Calculated properties

1. pseudobrookite cobalt dititanate: GGA-PBE largest atomic moment 2.35 μB, magnetisation 0.00 T, lead of parallel spins over the best other order -39 meV per magnetic atom
2. bismuth manganite (R3): r2SCAN+U volume 12.4 Å³ per atom